First-principles data

Calculations on BaLaHf$_{2}$O$_{5}$ (P4/mmm, tetragonal) with MACE-MPA-0 (machine-learned potential) yield a shear modulus (VRH average) of 73.33 GPa, a modulus of elasticity (Hill average) of 190.8 GPa, an elastic constant C$_{11}$ of 298.4 GPa, an elastic constant C$_{12}$ of 130.8 GPa, an elastic constant C$_{13}$ of 90.84 GPa and an elastic constant C$_{33}$ of 234.6 GPa. Calculations on SrInP (P3m1, trigonal) with PET-OMat-S (machine-learned potential) yield a shear modulus (VRH average) of 27.32 GPa, a modulus of elasticity (Hill average) of 66.12 GPa, an elastic constant C$_{11}$ of 74.95 GPa, an elastic constant C$_{12}$ of 20.19 GPa, an elastic constant C$_{13}$ of 21.47 GPa and an elastic constant C$_{33}$ of 66.15 GPa. Calculations on CdHgSTe (Pmm2, orthorhombic) with PBEsol yield a shear modulus (VRH average) of 14.59 GPa, a modulus of elasticity (Hill average) of 39.90 GPa, a Poisson's ratio from the Hill-averaged bulk and shear moduli of 0.367, a longitudinal sound speed in the polycrystalline material of 3.224 km/s, a polycrystalline transverse sound velocity of 1.477 km/s and a Debye temperature from elastic constants of 160.7 K. With PET-OMat-S (machine-learned potential), we obtain for CaNi$_{4}$S$_{4}$O$_{4}$ (C2/m, monoclinic) (remark: doubtful: it relaxed to a cell whose proportions differ from the given one's by over 8%) a shear modulus (VRH average) of 31.94 GPa, a modulus of elasticity (Hill average) of 82.04 GPa, a max. Γ phonon freq. (computed cell) of 638.6 cm^-1, a Poisson's ratio from the Hill-averaged bulk and shear moduli of 0.284, a longitudinal sound speed in the polycrystalline material of 5.109 km/s and a polycrystalline transverse sound velocity of 2.805 km/s. Calculations on In4GaAs5 (Imm2) with PBEsol yield a shear modulus (VRH average) of 28.81 GPa, a modulus of elasticity (Hill average) of 74.08 GPa, a Poisson's ratio from the Hill-averaged bulk and shear moduli of 0.286, a theoretical Vickers hardness (H$_{v}$, empirical model) of 4.350 GPa, a longitudinal sound speed in the polycrystalline material of 4.159 km/s and a polycrystalline transverse sound velocity of 2.278 km/s. Calculations on ordered GaTe$_{0.5}$Se$_{0.5}$ (R3m, rhombohedral) with SevenNet-l3i5+D3(BJ) (machine-learned potential) yield a shear modulus (VRH average) of 11.14 GPa, a modulus of elasticity (Hill average) of 29.47 GPa, an elastic constant C$_{11}$ of 60.11 GPa, an elastic constant C$_{12}$ of 28.80 GPa, an elastic constant C$_{13}$ of 14.84 GPa and an elastic constant C$_{33}$ of 31.31 GPa. Calculations on TaTiGe$_{2}$Si$_{2}$ (C2, monoclinic) with PET-OMAD-S (machine-learned potential) yield a shear modulus (VRH average) of 107.2 GPa, a modulus of elasticity (Hill average) of 259.3 GPa, a Poisson's ratio from the Hill-averaged bulk and shear moduli of 0.210, a longitudinal sound speed in the polycrystalline material of 6.032 km/s, a polycrystalline transverse sound velocity of 3.656 km/s and a Debye temperature from elastic constants of 489.4 K. With PET-MAD-S 1.6 (machine-learned potential), we obtain for KLaGeF$_{6}$ (P3, trigonal) a shear modulus (VRH average) of 22.45 GPa, a modulus of elasticity (Hill average) of 57.10 GPa, an elastic constant C$_{11}$ of 74.21 GPa, an elastic constant C$_{12}$ of 25.78 GPa, an elastic constant C$_{13}$ of 20.04 GPa and an elastic constant C$_{33}$ of 95.70 GPa. Calculations on CaAs$_{2}$ (P2$_{1}$/m, monoclinic) with PBEsol (remark: doubtful: differences from other cells or methods may come from unequal k-meshes, smearings or other settings) yield a shear modulus (VRH average) of 26.47 GPa and a modulus of elasticity (Hill average) of 67.52 GPa. With SevenNet-l3i5 (machine-learned potential), we obtain for SrSnF$_{6}$ (P312, trigonal) a shear modulus (VRH average) of 12.42 GPa, a modulus of elasticity (Hill average) of 31.90 GPa, an elastic constant C$_{11}$ of 30.06 GPa, an elastic constant C$_{12}$ of 15.44 GPa, an elastic constant C$_{13}$ of 23.25 GPa and an elastic constant C$_{33}$ of 54.67 GPa. Calculations on MnCN$_{2}$ (P$\bar{6}$m2, hexagonal) with PBEsol yield a shear modulus (VRH average) of 32.15 GPa, a modulus of elasticity (Hill average) of 87.08 GPa, an elastic constant C$_{11}$ of 127.7 GPa, an elastic constant C$_{12}$ of 47.71 GPa, an elastic constant C$_{13}$ of 75.64 GPa and an elastic constant C$_{33}$ of 353.3 GPa. Calculations on SrCaAl$_{4}$O$_{8}$ (F$\bar{4}$3m, cubic) with rigid-ion Morse (force field) yield a shear modulus (VRH average) of 17.42 GPa, a modulus of elasticity (Hill average) of 50.57 GPa, an elastic constant C$_{11}$ of 177.5 GPa, an elastic constant C$_{12}$ of 171.5 GPa, an elastic constant C$_{44}$ of 44.63 GPa and a Poisson's ratio from the Hill-averaged bulk and shear moduli of 0.451.